First-principles data

HSE06 gives a Cd atom occupying an In lattice site (CdIn) in bixbyite In$_2$O$_3$ (Ia-3) (In site with 6 O ligands, mean bond length 2.19 Å, net spin moment 2 μB when the charge is +1 and 1 μB when it is 0) (remark: the same atoms are lower as another defect; such energies were too low in their lab check) an E$_{em}$ for electron capture at q = +1 (vertical, if radiative) of 1.45 eV.
DD-r2SCAN gives Sc on Y's site in cubic Y2O3 (Ia-3) (on the Y site with 6 O neighbours at a mean 2.28 Å, net spin 0 μB at charge 0 and 1 μB at charge -1) (remark: the host also self-traps holes; such values missed their lab check) a classical (Franck-Condon) emission energy for radiative hole capture at charge -1 of 4.74 eV.